First-principles data

crystal & symmetry & functional & heat of formation [eV atom⁻¹] \\
\hline
Al2 Mg1 Te4 & #166 & r2SCAN+rVV10 & -0.66 \\